First-principles data

When a Sb atom (in C3H9ClSbSeSi; bonded to Cl and Se, and to O of the surface) of the adsorbed product of the step O-SbCl2* + Se(SiMe3)2 → O-SbCl(Se(SiMe3))* + SiMe3Cl (earlier: SbCl3 binds at O-H and loses Cl as HCl) on α-cristobalite SiO2 (101) with silanol number αOH = 4.9 nm⁻² (single silanols) (surface coverage 0.61 nm⁻²) is calculated with r2SCAN on r2SCAN+rVV10 geometries (remark: the product may have lower forms; less sure, as electrons probably drifted into a level that the hole pulls down), the final-state Bader charge of Sb, including the core-hole charge is 1.75 e and the core-hole-induced increase in the adsorbate's Bader electron count (overestimates CT) is 0.23. When AlSb [F-43m] is calculated with r2SCAN, the Bader atomic charge on Sb, site with 4 Al neighbours is -1.74 e and the Bader atomic charge on Al, site with 4 Sb neighbours is 1.74 e. When Sb in an interstitial position in Ta4N3 [I4/mmm, no. 139] (vacancy-ordered B1 superstructure) is calculated with r2SCAN, the Bader charge on Sb is -0.79 e, the Sb site moment, m(Sb) is 0 Bohr magnetons, the trace of the relaxation volume tensor is 22.6 Å^3, the shortest antimony-tantalum distance is 2.51 Å and the shortest antimony-nitrogen distance is 3.06 Å. When vacancy-mediated migration of Sb in Rh [Fm-3m, no. 225] (on the Rh sublattice, in a pair with one Rh vacancy) is calculated with r2SCAN, the Q_Bader(Sb), lowest-energy state is 0.67 e, the local magnetic moment on Sb in the most stable configuration is 0 Bohr magnetons, the defect relaxation volume in the ground state is 0.5 Å^3 and the minimum Sb-Rh distance in the ground state is 2.66 Å. When Sb interstitial in a-SiBCN with 8% H (charge: 0, configurational average over supercells) is calculated with r2SCAN (remark: the glass is a bond-switching model; charge or spin leaves the guest in some cells), the QTAIM charge of Sb at the transition state of migration is 0.54 e, the total magnetic moment at the transition state of migration is 1 Bohr magnetons, the distance between Sb and the closest neighboring atom in the activated state of migration is 2.16 Å and the network deformation energy of the glass in the activated state of the diffusion hop is 1.14 eV. We ran r2SCAN on a single interstitial Sb atom in a-Ru70Ta30 (initially placed in the largest voids and relaxed, averaged over sites) (remark: a learned potential made the glass) and found that its Sb Bader charge in the transition state for the lowest-barrier migration hop is -0.08 e, its atomic volume of Sb from Bader analysis, saddle point of the easiest hop is 18.6 Å^3, its atomic magnetic moment of Sb at the saddle of the minimum-barrier hop is 0 Bohr magnetons and its distance from Sb to its nearest atom at the easiest hop's saddle is 2.55 Å. We ran r2SCAN on Sb on B's site in TaB2 [P6/mmm] and found that its Bader charge on Sb is -0.58 e, its Sb site moment, m(Sb) is 0 Bohr magnetons, its trace of the relaxation volume tensor is 23.1 Å^3, its shortest antimony-boron distance is 2.10 Å and its shortest antimony-tantalum distance is 2.67 Å. When Sb migration by the vacancy mechanism in Ag [Fm-3m] (on Ag's site, paired with a vacancy of Ag) is calculated with r2SCAN, the Bader charge on Sb at the saddle point is 0.04 e, the local magnetic moment on Sb in the transition state is 0 Bohr magnetons, the relaxation volume at the saddle point is 4.8 Å^3 and the minimum Sb-Ag distance at the transition state is 2.89 Å. When an extra Sb atom in amorphous W64B20N16 (relaxed from the largest voids, mean over sites) is calculated with r2SCAN (remark: a learned potential made the glass), the Sb Bader charge in the transition state for the lowest-barrier migration hop is -0.10 e, the atomic volume of Sb from Bader analysis, saddle point of the easiest hop is 21.0 Å^3, the atomic magnetic moment of Sb at the saddle of the minimum-barrier hop is 0 Bohr magnetons and the distance from Sb to its nearest atom at the easiest hop's saddle is 2.40 Å.